Simulation summary

With N12, we obtain for Sc5Bi4Te(110) surface (#87) (t_film = 13.2 Å) a work function of 3.55 eV. Calculations on CuAl4(0001) surface (#166) (t_film = 11.1 Å) with HISS yield a work function of 3.98 eV. With MS1, we obtain for the (101) surface of Y6In3O2 (I4/mmm) (13.7 Å film) a work function of 2.60 eV. With GGA-PBEsol, we obtain for a (100) film of ZrPd2Zn2 (about 11 Å thick (on the ordered crystal's own axes), with Pt for the outermost Pd) a work function of 4.72 eV. Calculations on a (100) film of Ta4N5 (about 14 Å thick, with C for the outermost N) with HSE06 (remark: doubtful) yield a work function of 3.64 eV. With r²SCAN, we obtain for BaCuSn(110) surface (#12) (t_film = 8.3 Å) a work function of 3.89 eV. With r²SCAN, we obtain for TaVSi(100) surface (#129) (t_film = 12.3 Å) a work function of 4.38 eV. Calculations on RhNi3(100) surface (#139) (t_film = 5.3 Å) with r²SCAN yield a work function of 4.85 eV.